Computed values

Si: silicon with 2 B added and 4 Si removed, in charge state −1, structure 4ae538 | PBEsol | energy relative to the starting structure -0.26 eV